DFT results

We ran r2SCAN-L on N substituting for O (2-fold site) in BaO8Cl2 [Fddd] (1 in 32) and found that its calculated largest E_g near the Fermi energy is 4.175 eV and its calculated E_LUMO − E_HOMO is 1.093 eV.